DFT results

[RPA@PBEsol] Ti3Rh (space group Fm-3m) (remark: not the ground state; doubtful: it includes the strain energy of another functional's geometry): formation energy from the elements = -0.33 eV/atom